Calculated properties

Calculations on an In atom (neighbours O at 2.04, 2.04, 2.07 and 2.17 Å; nearest metal Ga at 3.10 Å; 4.2 Å from the defect) at an O vacancy holding one H (charge 0; as H on metal; the missing O was bonded to 1 In and 2 Ga; nearest metals Ga at 1.8 Å, In at 2.2 Å, Ga at 2.3 Å, Ga at 3.3 Å and Ga at 3.7 Å) in amorphous In-Ga-O with In:Ga = 1:2 with LAK on r2SCAN geometries (remark: not checked against measurements; a learned potential made the glass; the isotropic part lacks core polarization; this form is never the stable one in HSE06) yield an a_iso(¹¹⁵In) of 50.8 MHz, a ¹¹⁵In hyperfine interaction along the principal axis of weakest coupling of 49.7 MHz, an intermediate-magnitude principal value of the ¹¹⁵In hyperfine tensor of 49.7 MHz and a strongest principal hyperfine coupling to the indium-115 nucleus of 53.0 MHz.

Calculations on the added Al atom (originally bonded to 5 F) carrying 1 dmae (the surface has 1 F fewer; dmae = 2-dimethylaminoethoxide) on α-AlF3(01-12) with one extra AlF3 formula unit (1.92 nm² cell) with r2SCAN+rVV10 yield a Bader atomic charge of Al of 2.61 e, a total Bader charge on the ligands of -0.74 e, an outward relaxation of the Al atom of -0.41 Å, a shortest bond distance from the Al atom to the surface of 1.80 Å and a remaining surface coordination of the Al atom, ligands excluded of 4.

With PBEsol, we obtain for He_i at the pure edge dislocation, b = (1/2)⟨110⟩, in Ag in Fm-3m, cubic (Burgers vector 1/2⟨110⟩, line along ⟨112⟩, glide plane (111), one defect per 9.9 Å of line) a nearest-neighbor distance of He in the bulk of 2.23 Å and a Löwdin charge of He in the bulk of 0.05 e.

Calculations on a C atom (bonded to 3 H and Hf, and to 3 Mo of the surface) of intact adsorbed Hf(MeCp)2Me(OMe) on bare Mo(110) (coverage 0.65 per nm²) with r2SCAN+rVV10 (remark: partly dissociated, with a bond stretched by over 18%; at best metastable, as a reacted form is lower) yield a length of the shortest carbon–hydrogen bond of 1.12 Å, a d_max(C–H) of 1.16 Å, a d_C-Hf of 2.74 Å, a shortest C–Mo_surf bond distance of 2.33 Å, a largest C(adsorbate)–Mo(surface) bond distance of 2.46 Å and a z − z(top heavy atom of the adsorbate-free surface) of 1.8 Å.